* amorphous SiO2 on monolayer MoS2, Mo atom (bonded to 5 S at 2.35 to 2.39 Å; 2.3 Å from the defect's centre; 3.0 Å into the monolayer MoS2 from the other interface) at an S vacancy (charge 0; 1.5 Å into the monolayer MoS2 from the interface) in a stack: HSE06 ΔSCF on HSE06+D3(BJ) geometries (remark: atoms' shifts narrowly missed their lab check; one small model of the interface; includes a wider rearrangement of the stack; atoms move off their sites) ΔEB(Mo 3d) relative to the mean defect-free monolayer MoS2 line -0.12 eV
* a-Al2O3 on monolayer MoS2, Mo atom (bonded to 5 S at 2.36 to 2.38 Å; 2.3 Å from the defect's centre; 3.0 Å into the monolayer MoS2 from the other interface) at an S vacancy (charge -1; spin moment 1 μB; 1.6 Å into the monolayer MoS2 from the interface) in a stack: PBEsol ΔSCF on HSE06+D3(BJ) geometries (remark: atoms' shifts narrowly missed their lab check; one small model of the interface; the mean of any spin-split line; includes a move of the unpaired electrons, which photoemission may not show) ΔEB(Mo 3d) relative to the mean defect-free monolayer MoS2 line -0.77 eV